Formula, Symmetry, Case, Theory, Remark, Result
wurtzite ZnO, -, "(Cu_{Zn}–Li_{Zn}) defect complex, most stable geometry for each charge state", DD-r2SCAN, not checked against measurements, lowest principal elastic dipole moment at charge 0 (positive sign: defect expands the lattice) -4.3 eV; median of the three elastic dipole tensor eigenvalues for the defect with charge 0 (positive when the crystal tends to expand) -4.2 eV; maximum eigenvalue of the elastic dipole tensor P_ij for q = 0 (positive = expansive) -1.7 eV
the gas-phase dissociation MoCp2F2 → MoCp2F + F, -, -, PBE0-D3(BJ)//ωB97X-D3(BJ), not checked against measurements, bond dissociation energy at 0 K 3.84 eV
gas-phase dissociative ionization e⁻ + V(OMe)4 → V(OMe)3 + OCH3⁺ (rearranged) + 2 e⁻, -, -, ωB97M-V//ωB97X-D3(BJ), not checked against measurements, "E_th (thermochemical, 0 K) 10.53 eV"
CH3CHCH2 adsorbed on Al-terminated θ-CuAl2(001), -, -, rev-vdW-DF2, -, "d(C_ads–Al_surf), shortest 2.00 Å; maximum C–H bond distance in the adsorbate 1.11 Å; longest C-C bond length in the adsorbate 1.54 Å"
clean (110) facet of W, -, "ZrCl4 adsorbed on a full inhibitor layer of (dimethylamino)trimethylsilane (bound by SiMe3(NMe2) → SiC5H14N* + ½ H2; 2.0 per nm²), 10 Pa gas pressure, 1.48 nm² cell", transition-state theory on optB88-vdW//r2SCAN+rVV10, "not checked against measurements; the inhibitors move aside, over an unknown barrier; with estimated vibrations", "log10 of the fractional coverage of physisorbed or chemisorbed intact molecules in equilibrium with the gas at 250 °C, not counting reactions -0.2"
methylated a-SiO2 (SiOCH model) with 2.8 Si-CH3 and 1.4 OH per nm², -, "reaction O-H* + RuCpEt(CO)2 → O-RuEt(CO)2* + CpH (RuCpEt(CO)2 = dicarbonyl(cyclopentadienyl)(ethyl)ruthenium), 10 Pa gas pressure, 1.45 nm² cell", transition-state theory on rev-vdW-DF2//r2SCAN+rVV10, not checked against measurements; one patch of a glass that a learned potential made; the slab may have a lower form, Arrhenius activation energy for desorption of the gaseous product at 250 °C 0.79 eV; log10(k_des/s⁻¹) of the gaseous product at 250 °C 9.9
orthorhombic Hf2CuSi4, Cmcm, "r²SCAN meta-GGA geometry, axes labelled b, a, c from longest to shortest", r2SCAN + SOC + Boltzmann transport with a constant mean free path, not checked against measurements, "transverse orbital magnetoresistance Δρ/ρ at Bλ = 100 T nm (averaged over three axes) 2.9 %; transverse orbital magnetoresistance Δρ/ρ at Bλ = 1000 T nm (averaged over three axes) 87 %; longitudinal orbital MR (three-axis average, field × mean free path = 100 T nm) 1.2 %; longitudinal orbital MR (three-axis average, field × mean free path = 1000 T nm) 21 %"
non-crystalline In–Ga–Zn oxide with [In]:[Ga]:[Zn] = 1:3:2, -, "O atom (bonded to 2 Ga and 1 Zn at 1.85 to 1.93 Å), non-defective cell, melt-quench realization 5", LAK on r2SCAN geometries, such values missed their lab check; a learned potential made the glass, C_Q (e²qQ/h) of ¹⁷O 5.49 MHz
clean (110) facet of Mo, -, "reaction Mo(CO)6 → Mo(CO)5* + CO* at a full inhibitor layer of hexafluoroacetylacetone (enol) (bound by Hhfac → C5HO2F6* + ½ H2; 2.6 per nm²), 10 Pa gas pressure, 1.54 nm² cell", transition-state theory on optB88-vdW//r2SCAN+rVV10, "not checked against measurements; from a constrained structure, not a true saddle; the inhibitors move aside, over an unknown barrier; the top may be a constrained point on the way into the layer; with estimated vibrations", "E_a(from adsorbed state, 250 °C) in the Arrhenius rate law 3.97 eV; log10 of the rate constant from the adsorbed state in s⁻¹ at 250 °C -27.4; log k_b (base 10, backward reaction, s⁻¹) at 250 °C -4.9; log10 of the probability of reaction per gas-surface collision at 250 °C -39.6"
freestanding (010)-oriented nonpolar Pbcn HfO2 thin film with a thickness of 8 cation layers, -, "indices based on a 4.9 × 5.7 × 5.2 Å unit cell, bare surfaces", one-shot HSE06 on r2SCAN+rVV10 orbitals and geometries, not checked against measurements; the k-mesh can miss a band edge, "EA (bulk band edge, mean of both faces) 1.96 eV"
ScIr3B4, P63/m, r2SCAN structure, r2SCAN + SOC, -, "a-axis ρ₀λ figure of merit in the constant-mean-free-path approximation 81.6 ×10⁻¹⁶ Ω m²; ρ₀λ product along c (constant mean free path approximation) 51.9 ×10⁻¹⁶ Ω m²; product of bulk resistivity and electron mean free path ρ_0λ (constant λ, conductivity averaged over directions) 68.5 ×10⁻¹⁶ Ω m²"
monoclinic GaAl7N8, Cm, "P_{N} center, chemically ordered alloy, host site 2a with 3 Al/1 Ga coordination, d_avg = 1.91 Å", DFT (r2SCAN), -, "net atomic charge of P from Bader analysis, defect charge state +6 2.04 e; net atomic charge of P from Bader analysis, defect charge state 0 -2.07 e"
cubic Al, Fm-3m, "Cu-F complex (substitutional Cu and off-center substitutional F on two Al sites), cell with 108 lattice sites, actual separation 3.34 Å, nominal site separation 2.82 Å, 1 bridging host atom, F 3-fold coordinated to Al", RPBE on rescaled r2SCAN geometries, "the same calculation in r2SCAN missed its lab check on indium's pairs in Cu and Ag; takes r2SCAN's k-mesh correction, which is too large for this functional; may include binding to the vacancy beside F; may not be converged with the k-mesh", binding energy (positive for attraction) 0.074 eV
Cu(111) with adsorbed CH3N(C)CH3, -, -, optB88-vdW//rev-vdW-DF2, the same calculation in rev-vdW-DF2 missed its lab check, "E_form (ref. CH4(g), NH3(g), H2(g)) 3.61 eV"
cubic BAs, F-43m, "Sn_{B} center, defect charge of +1", PBEsol (partly with r2SCAN force constants) + T-matrix, "not checked against measurements; from a small supercell, whose images affect the defect strongly", frequency of resonant phonon scattering 2.8 THz
melt-quenched amorphous InGaZnO4 (quench rate 3 K/ps), -, "O atom (bonded to 3 In and 1 Ga; to 2 In and 1 Ga without the defect; 2.59 Å from the defect) at interstitial H (charge -1; as H on metal; nearest metals Zn at 1.8 Å, In at 2.0 Å, Zn at 2.1 Å, Ga at 3.1 Å and Ga at 3.4 Å)", DFT (r2SCAN), "not checked against measurements; a learned potential made the glass; usually not the lowest form at this charge; includes a lasting rearrangement of the glass; without the cell's charged background, about 0.2 eV higher per unit of positive charge; with the core hole its sign may differ", initial-state contribution to the O 1s binding energy shift from the average over O atoms in the defect-free film 0.09 eV; initial-state O 1s core-level shift (CLS) from the same atom's binding energy in the pristine structure 0.04 eV